DFT results

monoclinic Sr₂LaTaO₆ (C2/m, No. 12), ε_biax = -2% in the (001) plane / DFT (r2SCAN) / hole mass (harmonic mean over directions) 2.753 m_e / energy relative to the unstrained cell 7.062 meV/atom / mean in-plane stress, positive in tension -3.617 GPa